DFT results

Zr2TiSiO8 (C222, #21) was studied in r2SCAN0, where its calculated electronic band gap equals 5.2 eV. W4TiN5 (P-6m2) was studied in PBEsol (remark: without LO-TO splitting), where its maximum zone-center phonon frequency (no LO-TO splitting) equals 608 cm-1. Hf2TaNbGe2 (Immm) was studied in HSE06, where its ΔEf equals -0.7 eV per atom. ordered Ga0.75Al0.25P0.25As0.75 (Pmm2, #25) was studied in GW (G0W0 from HSE06), where its calculated Eg^dir equals 2.144 eV. ordered Mg0.875Zn0.125 (Fm-3m, #225) was studied in PBEsol, where its electrical resistivity at 300 K equals 6 μΩ-cm. ordered InP0.25As0.25Sb0.5 (R3m, #160) was studied in PET-OMat-S+D3(BJ) (machine-learned potential), where its isotropic shear modulus μ (Hill approximation) equals 20.13 GPa, its E_Hill equals 52.91 GPa, its elastic tensor component C11 equals 78.56 GPa, its elastic tensor component C12 equals 33.46 GPa, its elastic tensor component C13 equals 28.76 GPa and its elastic tensor component C33 equals 88.02 GPa. Within vdW-DF2, LaAuOS (Cmme, #67) is found to have a calculated electronic band gap of 1.3 eV. Within vdW-DF3-opt1, TiMo3S2Se6 (P3m1) (-1.5% biaxial strain in the (0001) plane) is found to have a calculated electronic band gap of 0.0 eV. Within MACE-MPA-0 (machine-learned potential), Li2NaTaS4 (P-42m, #111) is found to have a V/N of 32 Å³ per atom. Within SevenNet-l3i5 (machine-learned potential), Nb2MoO8 (P1) (+2.4% biaxial strain in the (001) plane) is found to have a V/N of 15 Å³ per atom. La2Se3 (R-3c) was studied in PBEsol, where its static relative permittivity equals 17. ordered Ba0.5Sr1.5SnTe3 (Cm, #8) was studied in r2SCAN, where its longitudinal wave speed cL in a polycrystal equals 3.433 km/s, its isotropic aggregate VS equals 1.998 km/s and its Debye temperature (elastic) equals 197.5 K.